Relaxed structures from a DFT study of a Si vacancy near the interface of nitrided SiO2 on the polar faces of 4H-SiC

They can include metastable forms and reference structures, such as a clean host or a free molecule. Learned potentials proposed many of the starting structures, and made any amorphous part.

A periodic cell (C83H3N13O62Si121), relaxed in r2SCAN:
282
Lattice="11.0972 0 0 -0.4268 11.089 0 -0.4669 -0.38 26.8402" pbc="T T T"
C 8.051 0.646 0.577
C 2.085 2.11 0.71
C 3.13 7.375 0.705
C 10.126 2.97 0.803
C 1.264 4.962 0.823
C 6.325 6.556 0.762
N 5.038 1.4 0.93
N 5.472 9.581 0.894
N 7.084 3.593 0.978
N 4.211 4.332 0.97
N 9.161 5.745 0.993
N 2.467 10.355 0.972
Si -0.199 6.11 1.12
N 8.633 8.75 1.093
N 0.089 8.878 1.088
Si 9.85 1.164 1.327
Si 4.984 7.898 1.289
Si 7.228 9.983 1.327
Si 1.579 0.447 1.392
Si 6.712 1.889 1.361
Si 3.792 2.629 1.356
Si 0.782 3.306 1.422
Si 8.746 4.101 1.438
Si 5.852 4.796 1.442
Si 2.925 5.542 1.416
Si 8.078 7.064 1.435
Si 1.865 8.761 1.421
Si 4.181 10.792 1.369
C 10.097 9.019 1.742
C -0.115 6.343 3.117
C 9.703 1.13 3.239
C 4.989 7.786 3.208
C 10.08 9.258 3.22
C 7.134 10.027 3.228
C 1.565 0.4 3.275
C 6.726 1.856 3.254
C 3.722 2.606 3.255
C 0.75 3.337 3.286
C 8.829 4.08 3.303
C 5.855 4.832 3.308
C 2.877 5.582 3.281
C 7.97 7.033 3.301
C 2.006 8.547 3.274
C 4.155 10.749 3.26
Si 10.555 4.597 3.849
Si 6.282 0.148 3.894
Si 3.296 0.883 3.892
Si 0.298 1.623 3.914
Si 8.42 2.353 3.899
Si 5.435 3.094 3.901
Si 2.457 3.844 3.902
Si 7.553 5.316 3.932
Si 4.579 6.074 3.901
Si 1.577 6.813 3.85
Si 9.68 7.505 3.886
Si 6.699 8.29 3.874
Si 3.721 9.026 3.884
Si 0.719 9.759 3.897
Si 8.816 10.504 3.876
C 6.28 0.145 5.794
C 3.293 0.882 5.79
C 0.302 1.624 5.795
C 8.419 2.356 5.792
C 5.436 3.098 5.791
C 2.452 3.844 5.788
C 10.556 4.598 5.756
C 7.556 5.325 5.809
C 4.58 6.071 5.791
C 1.578 6.801 5.763
C 9.698 7.54 5.774
C 6.698 8.285 5.78
C 3.717 9.016 5.787
C 0.718 9.754 5.783
C 8.841 10.487 5.771
Si 1.583 0.386 6.406
Si 9.693 1.12 6.407
Si 6.712 1.868 6.422
Si 3.73 2.611 6.409
Si 0.738 3.357 6.395
Si 8.843 4.095 6.394
Si 5.851 4.83 6.422
Si 2.872 5.576 6.4
Si -0.12 6.314 6.399
Si 7.982 7.051 6.414
Si 4.996 7.79 6.423
Si 2.007 8.52 6.411
Si 10.118 9.263 6.415
Si 7.129 10.003 6.415
Si 4.145 10.739 6.421
C 1.587 0.373 8.284
C 9.692 1.111 8.283
C 6.709 1.87 8.311
C 3.734 2.613 8.289
C 0.736 3.351 8.281
C 8.837 4.097 8.272
C 5.85 4.829 8.311
C 2.877 5.573 8.285
C -0.129 6.317 8.28
C 7.987 7.052 8.309
C 4.995 7.784 8.314
C 2.006 8.518 8.315
C 10.12 9.264 8.307
C 7.129 10.001 8.308
C 4.142 10.736 8.317
Si -0.114 -0.1 8.938
Si 7.988 0.636 8.94
Si 4.999 1.376 8.943
Si 2.035 2.091 8.886
Si 10.098 2.847 8.868
Si 7.136 3.602 8.934
Si 4.144 4.337 8.945
Si 1.166 5.105 8.888
Si 9.273 5.812 8.93
Si 6.276 6.553 8.945
Si 8.414 8.777 8.944
Si 3.289 7.287 8.955
Si 0.295 8.027 8.95
Si 5.422 9.502 8.951
Si 2.432 10.242 8.955
C 2.045 2.077 10.749
C 10.09 2.843 10.719
C -0.107 -0.092 10.844
C 7.99 0.639 10.837
C 4.994 1.374 10.838
C 7.142 3.605 10.831
C 1.168 5.114 10.752
C 9.275 5.808 10.835
C 6.278 6.551 10.842
C 8.417 8.785 10.838
C 4.148 4.336 10.857
C 3.281 7.277 10.865
C 0.282 8.024 10.862
C 5.416 9.491 10.852
C 2.425 10.235 10.868
Si 0.734 3.342 11.158
Si 9.712 1.151 11.442
Si 6.702 1.88 11.447
Si 8.869 4.071 11.442
Si 7.993 7.053 11.443
Si 1.592 0.401 11.505
Si 3.705 2.608 11.466
Si 5.867 4.828 11.482
Si 2.847 5.548 11.494
Si -0.118 6.283 11.493
Si 4.988 7.757 11.499
Si 1.987 8.502 11.493
Si 10.121 9.286 11.482
Si 7.122 10.005 11.462
Si 4.142 10.733 11.468
C 0.737 3.334 12.883
C 9.728 1.176 13.342
C 6.686 1.889 13.317
C 8 7.062 13.308
C 7.113 10.013 13.35
C 3.69 2.616 13.377
C 8.904 4.055 13.363
C 5.906 4.836 13.4
C 2.827 5.509 13.435
C -0.125 6.258 13.45
C 4.97 7.727 13.423
C 1.97 8.491 13.38
C 10.114 9.317 13.393
C 4.139 10.717 13.36
C 1.594 0.422 13.499
Si 0.361 1.844 13.907
Si 8.408 2.363 13.935
Si 2.215 3.741 13.899
Si -0.372 4.388 13.91
Si 7.665 5.335 13.932
Si 3.686 8.989 13.939
Si 6.258 0.164 13.954
Si 3.335 0.892 14.014
Si 5.424 3.131 13.997
Si 9.679 7.587 13.965
Si 6.701 8.268 13.98
Si 8.807 10.559 13.954
Si 4.554 5.966 14.066
Si 1.57 6.738 14.094
Si 0.719 9.749 14.079
C 0.738 3.304 15.204
O 7.959 5.455 15.547
H 6.715 8.26 15.461
O 3.638 0.97 15.641
O 8.39 2.195 15.576
O 3.49 8.95 15.564
O 8.557 10.744 15.591
N 6.303 0.411 15.7
O 4.552 5.678 15.708
N 9.508 7.778 15.678
N 5.375 3.102 15.759
N 0.737 9.435 15.828
N 1.638 6.804 15.876
Si 7.925 0.757 16.206
Si 5.058 1.464 16.304
H 0.722 3.279 16.293
Si 2.136 8.448 16.306
Si 8.997 6.32 16.44
Si 5.014 4.491 16.742
O 10.37 5.447 16.707
Si -0.621 8.78 16.707
Si 0.618 6.263 17.194
O 6.14 5.157 17.712
O 0.032 7.692 17.736
O 7.917 0.869 17.787
O 8.241 6.761 17.769
O 2.589 8.441 17.834
O 9.749 9.691 17.83
O 4.91 1.512 17.921
O 3.926 3.928 17.851
Si 6.887 6.332 18.527
O 1.159 5.661 18.625
O 5.965 7.66 18.671
O 0.309 0.632 18.821
Si 4.01 2.585 18.773
O 2.527 1.989 18.999
Si 10.02 10.467 19.218
Si 7.63 0.381 19.293
O 6.047 10.324 19.334
Si 2.481 8.851 19.379
O 2.105 10.423 19.42
Si 1.734 0.734 19.592
Si 5.552 8.815 19.732
O 9.023 -0.227 19.802
O 7.435 5.785 19.939
Si 0.673 6.379 20.043
O 3.965 8.753 19.998
O 10.131 6.214 20.119
O 1.441 7.831 20.108
O 7.415 1.727 20.159
O 4.652 2.794 20.233
O -0.371 9.788 20.55
Si 8.802 5.506 20.762
O 8.939 3.878 20.89
O 6.256 8.396 21.119
O 1.395 0.855 21.187
Si 7.93 2.693 21.368
O 1.153 5.663 21.421
Si 5.146 2.611 21.76
Si 0.197 10.649 21.829
O 6.563 3.383 21.926
O 7.556 10.411 22.141
O 5.468 1.075 22.187
O 8.564 6.128 22.227
O 8.647 1.804 22.524
Si 6.586 9.173 22.48
O 10.502 -0.004 22.767
O 3.992 3.123 22.753
O 1.248 9.884 22.8
Si 8.949 0.28 23.002
Si 1.278 5.78 23.025
O 5.253 9.757 23.178
Si 5.268 0.186 23.526
O 1.826 4.363 23.544
Si 7.719 6.604 23.5
O 2.342 6.919 23.45
O 7.317 8.156 23.456
O 6.379 5.706 23.678
O 3.701 0.221 23.829
O -0.083 6.121 23.82
Si 3.18 3.655 24.033
Si 2.03 10.349 24.149
O 8.615 -0.1 24.56
O 4.563 7.307 24.742
O 6.124 0.712 24.817
O 4.182 4.677 24.79
Si 5.283 5.856 24.846
O 8.636 6.535 24.808
Si 2.967 7.524 24.804
O 2.583 9.067 24.931
O 2.637 2.518 25.047
O 1.52 0.108 25.144
Si 10.051 5.862 25.096
O -0.074 2.054 25.241
O 9.813 4.275 25.24
O 8.225 2.218 25.378
Si 7.594 0.716 25.538
Si 1.433 1.632 25.687
Si 9.684 2.787 25.806
O 2.44 6.744 26.133
O 6.117 5.861 26.223
O -0.479 6.472 26.479
H 0.902 4.514 26.575

A periodic cell (C83H3N13O62Si121), relaxed in r2SCAN:
282
Lattice="11.0972 0 0 -0.4268 11.089 0 -0.4669 -0.38 26.8402" pbc="T T T"
C 7.973 0.621 0.565
C 2.031 2.041 0.703
C 3.132 7.319 0.702
C 10.101 2.849 0.8
C 1.216 4.936 0.756
C 6.217 6.441 0.765
N 8.124 8.637 0.792
N 5.006 1.375 0.936
N 9.084 5.708 0.946
N 5.348 9.559 0.88
N 7.04 3.552 0.97
N 4.148 4.266 0.956
Si 10.824 6.121 1.008
N 2.514 10.314 0.981
O 0.331 8.767 1.129
N 10.608 10.893 1.133
Si 7.105 9.888 1.222
Si 7.94 7.062 1.341
Si 4.971 7.851 1.27
Si 1.682 0.375 1.414
Si 9.671 1.085 1.375
Si 6.676 1.862 1.36
Si 3.756 2.584 1.362
Si 0.743 3.274 1.406
Si 8.702 4.07 1.416
Si 5.792 4.739 1.429
Si 2.886 5.494 1.395
Si 4.185 10.775 1.393
Si 2.038 8.703 1.453
C 10.585 9.652 1.723
C -0.108 6.343 3.053
C 10.155 9.349 3.106
C 9.675 1.149 3.249
C 7.983 7.052 3.24
C 4.994 7.775 3.194
C 7.134 10.021 3.187
C 1.619 0.418 3.287
C 6.717 1.851 3.255
C 3.721 2.602 3.259
C 0.744 3.341 3.266
C 8.821 4.079 3.28
C 5.85 4.824 3.295
C 2.871 5.57 3.258
C 2.041 8.548 3.288
C 4.167 10.751 3.282
Si 9.712 7.55 3.747
Si 10.546 4.61 3.813
Si 1.575 6.802 3.825
Si 6.717 8.294 3.837
Si 8.814 10.517 3.838
Si 6.302 0.139 3.893
Si 3.327 0.895 3.924
Si 0.301 1.63 3.897
Si 8.402 2.367 3.905
Si 5.436 3.094 3.901
Si 2.452 3.84 3.893
Si 7.561 5.337 3.895
Si 4.58 6.067 3.884
Si 3.759 9.024 3.901
Si 0.796 9.796 3.93
C 10.556 4.607 5.728
C 1.582 6.803 5.742
C 9.711 7.564 5.69
C 8.847 10.485 5.741
C 6.29 0.147 5.794
C 3.305 0.888 5.807
C 0.305 1.626 5.779
C 8.418 2.363 5.789
C 5.439 3.101 5.789
C 2.453 3.845 5.778
C 7.561 5.334 5.78
C 4.579 6.072 5.777
C 6.702 8.287 5.755
C 3.73 9.017 5.793
C 0.734 9.761 5.788
Si 1.591 0.4 6.409
Si 9.694 1.12 6.39
Si 6.714 1.87 6.42
Si 3.736 2.619 6.413
Si 0.735 3.366 6.379
Si 8.844 4.105 6.377
Si 5.858 4.836 6.407
Si 2.874 5.577 6.387
Si -0.125 6.329 6.36
Si 7.997 7.063 6.37
Si 5.009 7.787 6.414
Si 2.02 8.514 6.408
Si 10.119 9.262 6.388
Si 7.136 9.999 6.399
Si 4.158 10.742 6.428
C 1.589 0.378 8.282
C 9.695 1.112 8.268
C 6.712 1.873 8.308
C 3.737 2.619 8.29
C 0.736 3.355 8.267
C 8.84 4.103 8.257
C 5.855 4.834 8.299
C 2.879 5.577 8.274
C -0.129 6.324 8.252
C 7.998 7.056 8.28
C 5.003 7.785 8.306
C 2.011 8.519 8.308
C 10.124 9.265 8.287
C 7.136 10.001 8.296
C 4.148 10.738 8.319
Si -0.114 -0.099 8.927
Si 7.991 0.637 8.931
Si 5.002 1.38 8.942
Si 2.037 2.097 8.881
Si 10.098 2.85 8.854
Si 7.14 3.606 8.924
Si 4.149 4.344 8.939
Si 1.165 5.111 8.872
Si 9.277 5.817 8.913
Si 6.287 6.557 8.931
Si 3.296 7.288 8.948
Si 0.297 8.029 8.937
Si 8.42 8.778 8.929
Si 5.429 9.502 8.945
Si 2.436 10.244 8.952
C 2.047 2.079 10.744
C 10.091 2.844 10.707
C 1.169 5.117 10.74
C -0.106 -0.093 10.835
C 7.992 0.64 10.828
C 4.996 1.376 10.836
C 7.145 3.607 10.823
C 9.279 5.81 10.823
C 6.285 6.554 10.832
C 8.421 8.785 10.827
C 5.42 9.491 10.846
C 4.151 4.341 10.852
C 3.285 7.279 10.859
C 0.285 8.025 10.852
C 2.427 10.235 10.865
Si 0.735 3.346 11.149
Si 9.713 1.151 11.434
Si 6.705 1.882 11.441
Si 8.871 4.073 11.433
Si 7.998 7.054 11.436
Si 1.593 0.402 11.499
Si 3.708 2.611 11.462
Si 5.872 4.831 11.476
Si 2.848 5.551 11.491
Si -0.116 6.285 11.486
Si 4.993 7.758 11.493
Si 1.988 8.501 11.491
Si 10.123 9.285 11.477
Si 7.126 10.005 11.454
Si 4.144 10.733 11.465
C 0.739 3.337 12.875
C 9.73 1.177 13.334
C 6.688 1.89 13.311
C 8.003 7.062 13.304
C 7.116 10.014 13.342
C 3.692 2.617 13.373
C 8.906 4.055 13.356
C 5.91 4.837 13.396
C 2.829 5.51 13.438
C -0.123 6.258 13.449
C 4.972 7.727 13.42
C 1.97 8.488 13.381
C 10.115 9.314 13.392
C 4.14 10.715 13.357
C 1.595 0.421 13.494
Si 6.26 0.164 13.948
Si 0.362 1.845 13.899
Si 8.411 2.363 13.93
Si 2.216 3.741 13.894
Si -0.371 4.388 13.903
Si 7.669 5.335 13.931
Si 3.686 8.986 13.941
Si 8.808 10.56 13.949
Si 3.337 0.893 14.009
Si 5.427 3.132 13.995
Si 9.679 7.585 13.969
Si 6.704 8.268 13.975
Si 4.559 5.966 14.066
Si 1.569 6.734 14.105
Si 0.721 9.747 14.08
C 0.736 3.304 15.197
O 7.964 5.45 15.547
H 6.719 8.262 15.456
O 3.639 0.973 15.635
O 8.392 2.194 15.572
O 3.486 8.942 15.567
O 8.557 10.745 15.585
N 6.304 0.411 15.693
O 4.568 5.681 15.711
N 9.506 7.769 15.685
N 5.381 3.105 15.759
N 0.736 9.43 15.83
N 1.634 6.796 15.895
Si 7.924 0.757 16.203
Si 5.06 1.464 16.298
H 0.72 3.278 16.286
Si 2.134 8.442 16.317
Si 8.996 6.311 16.453
Si 5.022 4.493 16.75
O 10.372 5.446 16.732
Si -0.625 8.777 16.71
Si 0.615 6.263 17.231
O 6.134 5.155 17.744
O 0.031 7.702 17.75
O 7.906 0.867 17.784
O 3.921 3.922 17.844
O 8.239 6.736 17.787
O 2.586 8.436 17.847
O 9.734 9.691 17.826
O 4.907 1.506 17.915
Si 6.884 6.334 18.559
O 1.131 5.674 18.683
O 5.968 7.668 18.681
O 0.311 0.622 18.815
Si 4.004 2.578 18.766
O 2.523 1.981 18.997
Si 10.011 10.465 19.214
Si 7.624 0.389 19.295
Si 2.481 8.844 19.394
O 6.045 10.327 19.351
O 2.106 10.416 19.431
Si 1.731 0.726 19.593
O 9.021 -0.211 19.802
Si 5.555 8.816 19.751
O 7.413 5.83 19.999
O 3.967 8.748 20.013
O 10.083 6.25 20.113
Si 0.627 6.405 20.097
O 1.443 7.832 20.138
O 7.409 1.738 20.156
O 4.648 2.784 20.225
O -0.386 9.782 20.547
Si 8.788 5.53 20.81
O 8.909 3.897 20.904
O 6.26 8.392 21.137
O 1.383 0.847 21.187
Si 7.912 2.7 21.375
O 0.993 5.734 21.538
Si 5.128 2.583 21.753
Si 0.183 10.641 21.826
O 6.536 3.367 21.942
O 7.556 10.41 22.143
O 5.46 1.044 22.164
O 8.64 6.114 22.308
O 8.641 1.807 22.521
Si 6.609 9.158 22.5
O 3.951 3.068 22.735
O 10.496 -0.005 22.773
O 1.231 9.861 22.79
Si 8.941 0.285 23.005
Si 1.237 5.8 23.134
O 5.273 9.735 23.204
Si 5.262 0.166 23.512
O 1.802 4.349 23.539
O 2.376 6.903 23.452
O 7.377 8.159 23.468
Si 7.8 6.615 23.586
O 6.449 5.718 23.721
O 3.69 0.202 23.799
Si 3.157 3.634 24.013
O 0.014 6.169 24.133
Si 2.026 10.328 24.13
O 8.597 -0.086 24.563
O 4.181 4.661 24.731
O 6.096 0.723 24.802
Si 5.297 5.825 24.84
O 4.574 7.28 24.784
Si 2.982 7.516 24.809
O 8.695 6.59 24.92
O 2.594 9.058 24.922
O 2.616 2.507 25.049
O 1.512 0.083 25.129
O -0.092 2.044 25.221
O 9.804 4.284 25.339
O 8.196 2.229 25.364
Si 10.072 5.897 25.381
Si 7.56 0.725 25.531
Si 1.412 1.605 25.666
Si 9.663 2.76 25.809
O 2.383 6.753 26.126
O 6.086 5.766 26.233
H 0.908 4.456 26.516

A periodic cell (C83H3N13O62Si121, charge +1, net moment 1 μB), relaxed in r2SCAN:
282
Lattice="11.0972 0 0 -0.4268 11.089 0 -0.4669 -0.38 26.8402" pbc="T T T"
C 7.947 0.711 0.558
C 1.994 1.977 0.711
C 6.399 6.557 0.749
C 3.308 7.27 0.681
C 10.118 2.884 0.791
C 1.271 4.931 0.806
N 5.008 1.385 0.924
N 5.451 9.576 0.873
N 7.079 3.6 0.968
N 4.211 4.275 0.963
N 9.198 5.746 1.005
N 2.498 10.275 0.966
N 8.627 8.961 1.106
N 10.38 10.77 1.099
Si -0.156 6.116 1.168
Si 9.653 1.123 1.336
Si 5.057 7.86 1.273
Si 7.123 10.072 1.294
Si 1.575 0.259 1.42
Si 6.662 1.915 1.358
Si 3.751 2.575 1.357
Si 0.766 3.257 1.415
Si 8.745 4.091 1.43
Si 5.855 4.786 1.438
Si 2.956 5.488 1.406
Si 2.124 8.599 1.402
Si 4.178 10.782 1.372
Si 8.122 7.073 1.453
C 9.782 9.601 1.685
C -0.094 6.351 3.112
C 10.126 9.27 3.095
C 9.669 1.147 3.229
C 6.71 1.867 3.248
C 3.711 2.597 3.25
C 5.005 7.781 3.191
C 7.126 10.044 3.205
C 1.581 0.388 3.272
C 0.745 3.333 3.274
C 8.829 4.088 3.289
C 5.857 4.836 3.298
C 2.886 5.568 3.269
C 7.984 7.06 3.288
C 2.031 8.524 3.265
C 4.157 10.746 3.256
Si 10.555 4.595 3.847
Si 9.704 7.539 3.835
Si 6.273 0.161 3.901
Si 3.299 0.881 3.901
Si 0.294 1.62 3.896
Si 8.4 2.372 3.909
Si 5.423 3.1 3.901
Si 2.453 3.837 3.901
Si 7.557 5.327 3.922
Si 4.584 6.071 3.899
Si 1.596 6.798 3.855
Si 6.701 8.303 3.869
Si 3.742 9.023 3.887
Si 0.74 9.758 3.868
Si 8.796 10.539 3.883
C 10.557 4.601 5.744
C 9.707 7.553 5.733
C 6.281 0.15 5.79
C 3.294 0.881 5.787
C 0.3 1.62 5.775
C 8.414 2.363 5.789
C 5.433 3.103 5.785
C 2.452 3.842 5.78
C 7.56 5.334 5.793
C 4.582 6.073 5.783
C 1.586 6.797 5.755
C 6.701 8.291 5.766
C 3.725 9.016 5.782
C 0.721 9.745 5.754
C 8.843 10.485 5.759
Si 1.582 0.382 6.397
Si 9.695 1.127 6.403
Si 6.708 1.874 6.427
Si 3.729 2.611 6.412
Si 0.737 3.357 6.389
Si 8.844 4.102 6.393
Si 5.853 4.834 6.42
Si 2.876 5.573 6.401
Si -0.118 6.32 6.386
Si 7.991 7.059 6.401
Si 5 7.789 6.423
Si 2.011 8.516 6.406
Si 10.126 9.26 6.406
Si 7.125 10.004 6.416
Si 4.146 10.74 6.426
C 1.585 0.372 8.271
C 9.692 1.111 8.272
C 6.708 1.873 8.307
C 3.734 2.614 8.285
C 0.735 3.351 8.269
C 8.837 4.101 8.264
C 5.852 4.831 8.303
C 2.879 5.573 8.279
C -0.13 6.32 8.264
C 7.992 7.055 8.293
C 4.998 7.785 8.307
C 2.008 8.518 8.304
C 10.122 9.265 8.293
C 7.131 10.003 8.3
C 4.143 10.737 8.313
Si -0.114 -0.099 8.934
Si 7.988 0.639 8.939
Si 4.998 1.378 8.945
Si 2.034 2.09 8.882
Si 10.098 2.849 8.864
Si 7.137 3.604 8.934
Si 4.146 4.338 8.946
Si 1.166 5.106 8.882
Si 9.275 5.815 8.926
Si 6.28 6.555 8.942
Si 0.297 8.028 8.946
Si 8.417 8.779 8.94
Si 3.291 7.287 8.953
Si 5.423 9.503 8.951
Si 2.432 10.242 8.954
C 2.045 2.076 10.742
C 10.089 2.843 10.711
C 1.167 5.115 10.744
C -0.108 -0.092 10.836
C 7.99 0.641 10.831
C 4.994 1.375 10.835
C 7.143 3.606 10.826
C 9.276 5.809 10.828
C 6.281 6.553 10.836
C 8.418 8.786 10.83
C 5.417 9.492 10.847
C 4.149 4.337 10.853
C 3.282 7.279 10.859
C 0.283 8.024 10.854
C 2.425 10.235 10.862
Si 0.735 3.343 11.154
Si 9.712 1.151 11.44
Si 6.702 1.881 11.447
Si 8.87 4.072 11.441
Si 7.994 7.054 11.442
Si 1.591 0.401 11.505
Si 3.705 2.609 11.466
Si 5.869 4.83 11.483
Si 2.847 5.549 11.494
Si -0.117 6.284 11.492
Si 4.989 7.758 11.498
Si 1.987 8.502 11.493
Si 10.121 9.286 11.481
Si 7.123 10.006 11.461
Si 4.142 10.733 11.468
C 0.737 3.335 12.878
C 9.728 1.177 13.337
C 6.686 1.89 13.314
C 8.001 7.063 13.306
C 7.113 10.014 13.345
C 3.69 2.616 13.374
C 8.904 4.056 13.359
C 5.907 4.837 13.397
C 2.828 5.51 13.434
C -0.125 6.259 13.447
C 4.97 7.728 13.42
C 1.969 8.49 13.378
C 10.114 9.316 13.391
C 4.138 10.717 13.357
C 1.593 0.421 13.494
Si 0.361 1.845 13.903
Si 8.409 2.364 13.934
Si 2.215 3.741 13.897
Si -0.371 4.388 13.907
Si 7.666 5.335 13.933
Si 3.685 8.988 13.94
Si 6.257 0.165 13.954
Si 3.335 0.893 14.013
Si 5.424 3.132 13.999
Si 9.678 7.587 13.969
Si 6.701 8.269 13.979
Si 8.806 10.559 13.953
Si 4.555 5.967 14.067
Si 1.569 6.737 14.099
Si 0.719 9.748 14.08
C 0.737 3.304 15.2
O 7.96 5.453 15.547
H 6.714 8.262 15.459
O 3.638 0.973 15.638
O 8.391 2.195 15.573
O 3.487 8.948 15.563
O 8.556 10.745 15.587
N 6.302 0.414 15.698
O 4.56 5.683 15.708
N 9.505 7.774 15.682
N 5.375 3.106 15.76
N 0.735 9.432 15.828
N 1.637 6.801 15.881
Si 7.924 0.758 16.205
Si 5.056 1.467 16.305
H 0.721 3.278 16.289
Si 2.135 8.446 16.31
Si 8.996 6.314 16.448
Si 5.014 4.495 16.748
O 10.372 5.446 16.715
Si -0.624 8.778 16.71
Si 0.618 6.261 17.206
O 6.131 5.158 17.734
O 0.033 7.694 17.741
O 7.913 0.868 17.785
O 3.914 3.929 17.844
O 8.24 6.745 17.78
O 2.587 8.438 17.84
O 9.743 9.69 17.832
O 4.903 1.516 17.923
Si 6.884 6.335 18.545
O 1.155 5.663 18.644
O 5.967 7.666 18.686
O 0.298 0.631 18.834
Si 3.997 2.589 18.77
O 2.52 1.985 19.011
Si 10.008 10.464 19.221
Si 7.622 0.382 19.291
O 6.038 10.328 19.343
Si 2.476 8.847 19.384
O 2.092 10.417 19.426
Si 1.726 0.73 19.6
Si 5.546 8.819 19.743
O 9.012 -0.226 19.808
O 7.428 5.815 19.974
O 3.959 8.754 20.008
O 10.123 6.219 20.115
Si 0.665 6.383 20.06
O 1.443 7.827 20.124
O 7.404 1.729 20.157
O 4.636 2.815 20.232
O -0.39 9.778 20.557
Si 8.804 5.514 20.774
O 8.921 3.885 20.892
O 6.239 8.407 21.141
O 1.388 0.84 21.2
Si 7.919 2.694 21.363
O 1.101 5.681 21.47
Si 5.129 2.599 21.751
Si 0.188 10.632 21.831
O 6.548 3.361 21.944
O 5.436 1.048 22.147
O 7.562 10.408 22.161
O 8.626 6.119 22.263
O 8.655 1.809 22.515
Si 6.591 9.172 22.499
O 10.505 -0.02 22.794
O 3.98 3.084 22.772
O 1.24 9.849 22.794
Si 8.953 0.291 23.003
Si 1.299 5.791 23.063
O 5.277 9.764 23.233
O 2.413 6.902 23.437
Si 5.252 0.196 23.506
Si 7.767 6.606 23.52
O 7.333 8.147 23.465
O 1.836 4.365 23.576
O 6.445 5.681 23.699
O 3.687 0.209 23.826
O 0.003 6.183 23.958
Si 3.186 3.637 24.052
Si 2.028 10.318 24.133
O 8.592 -0.037 24.576
O 4.624 7.291 24.75
O 6.091 0.799 24.784
O 4.218 4.651 24.792
Si 5.324 5.827 24.841
O 8.676 6.579 24.849
Si 3.027 7.512 24.791
O 2.605 9.045 24.927
O 1.501 0.074 25.125
O 2.625 2.511 25.087
O -0.083 2.07 25.208
Si 10.097 5.95 25.201
O 8.214 2.305 25.357
O 9.889 4.354 25.394
Si 7.553 0.808 25.499
Si 1.409 1.595 25.667
Si 9.693 2.813 25.799
O 2.509 6.711 26.121
O 6.162 5.827 26.224
H 0.899 4.505 26.557
O -0.501 6.649 26.615
